DFT results

Compound  Symmetry  Case  Method  Remark  Result
clean Ru(0001) surface  -  surface Ru atom (bonded to 9 Ru, and to B of the adsorbate; level with the adsorbate-free surface's top heavy atom) beside reacted BCl3 (split into BCl2 (on Ru) and Cl (on Ru)), 0.99 nm⁻² coverage  PBEsol ΔSCF on r²SCAN+rVV10 geometries  its lab check passed, but had no case like this; other products may be lower  Ru 3d5/2 binding energy (referenced to the Fermi level, calibrated to one measured line) 279.60 eV; XPS chemical shift of Ru 3d5/2 from the substrate component -0.40 eV
amorphous indium gallium zinc oxide with an atomic ratio of In:Ga:Zn = 4:2:3  -  Ga atom (bonded to 5 O; 3.70 Å from the defect) at interstitial H (charge -1; as H on metal; nearest metals In at 1.8 Å, In at 2.2 Å, Zn at 2.4 Å, In at 2.5 Å and In at 3.1 Å)  HSE06 on r²SCAN geometries  such values missed their lab check; a learned potential made the glass; usually not the lowest form at this charge  ⁷¹Ga quadrupolar coupling constant C_Q -21.5 MHz
lone titanium atom on a free-standing one-layer h-BN membrane with a 21.8° pentagon/heptagon tilt grain boundary of the N-N bonded type  -  at its most stable site  r²SCAN+rVV10  -  z − z_mid, with z_mid the mid-plane of the sheet 1.59 Å; QTAIM charge of Ti 1.33 e; local magnetic moment on the Ti atom from Hirshfeld partitioning 1.64 μB; net magnetic moment (spin) 2 μB; d_min(Ti–N) 1.91 Å; d_min(Ti–B) 2.37 Å
solid-phase RhF₆  -  molecular crystal, space group Pnma, 4 formula units per primitive cell, hypothetical packing copied from the Ir analogue  rev-vdW-DF2  -  density ρ 3.601 g/cm^3; smallest of the lattice parameters a, b and c 4.985 Å; middle lattice constant 8.564 Å; greatest of the three unit-cell edge lengths 9.371 Å; lowest zone-center optical phonon frequency 28 1/cm
bare, unpassivated (1̄11) surface of the monoclinic polymorph of ZrO₂  -  surface O atom (bonded to 3 Zr, and to Si of the adsorbate; 0.2 Å below the adsorbate-free surface's top heavy atom) beside reacted Si2Cl6 (split into Cl4Si2 (on O and Zr) and 2 × Cl (on Zr)), 0.75 nm⁻² coverage  r²SCAN ΔSCF on r²SCAN+rVV10 geometries  its lab check passed, but had no case like this; other products may be lower  binding energy E_b of the oxygen 1s level with respect to the vacuum level of the surface without adsorbates (calibrated to one measured line) 537.06 eV; XPS chemical shift of O 1s from the substrate component 1.92 eV; ΔBE_initial(O 1s) vs. substrate peak 1.32 eV; final-state (screening) contribution to the O 1s binding energy shift from the substrate line 0.60 eV
the aqueous cleavage of the Si-N bond of Si(NH2)3-N(CH3)SiH3 (a cluster model of SiCN) by OH⁻  -  3 further explicit waters, etchant at 1 mol/L, associative path  LC-ωPBE-D3(BJ)/SMD//B3LYP-D4  this method missed its lab check; the change with temperature is unreliable; ωB97M-V's Si-N barriers are far below those from measured etch rates  log₁₀(k_TST/s⁻¹) per bond (80 °C, [etchant] = 1 M) 0.8
gas-phase dissociative electron attachment e⁻ + W(NtBu) → W⁻ + NtBu  -  -  PBE0-D3(BJ)//ωB97X-D3(BJ)  not checked against measurements  reaction threshold energy from thermochemistry at 0 K 4.21 eV
a-Ta₂O₅ (4.7 OH/nm²)  -  reaction HfCp2Me2 → Hf(C5H5)2Me* + Me* (HfCp2Me2 = bis(cyclopentadienyl)dimethylhafnium), A = 1.27 nm² per cell  optB88-vdW//r²SCAN+rVV10  r2SCAN+rVV10 missed its lab check on barriers; one patch of a glass that a learned potential made; the slab has a lower form  energy barrier with respect to the adsorbed state 0.81 eV; E_TS relative to the separated reactants -0.68 eV
titanium disilicide  No. 70  Rh incorporated on the Ti sublattice, a < b < c  r²SCAN + defect scattering theory  not checked against measurements  average residual resistivity per at.% over crystal directions, dilute limit 33.1 μΩ cm per at.%; residual resistivity increase per at.% of defects along [100], dilute limit 29.3 μΩ cm per at.%; Δρ_0,b/c in the dilute limit 34.7 μΩ cm per at.%; specific residual resistivity along the c axis (dilute limit) 35.4 μΩ cm per at.%
ligand-transfer intermediate in the gas-phase reaction TiF₄ + AlH₃ → TiHF₃ + AlH₂F  -  singlet state, after bond formation but before bond cleavage  PW6B95-D3(BJ)//ωB97X-D3(BJ)  not checked against measurements  enthalpy change from the free reactants at 298 K -91.5 kJ mol⁻¹
transfer of one hydrogen atom from adsorbed MoH₂ to the Mo/N-terminated β-Mo₂N(001) surface to leave adsorbed MoH  -  -  optB88-vdW//rev-vdW-DF2  this method puts whole depositions too far uphill  surface reaction energy ΔE, each adsorbate in its own cell 0.58 eV
a-InGaZnO₄ with 6.9 OH/nm²  -  reaction O-H* + O-SiH2(NHtBu)* → (O)2SiH2* + tBuNH2 (later ligand exchange; following O-H* + SiH2(NHtBu)2 → O-SiH2(NHtBu)* + tBuNH2; the grafted Si is bonded to one O of the surface), A = 1.16 nm² per surface cell  RPBE//r²SCAN+rVV10  not checked against measurements; may be largely strain; one patch of a glass that a learned potential made; other bonds change too  ΔE_rxn (separated products) 0.39 eV; desorption energy of the gas-phase product -0.23 eV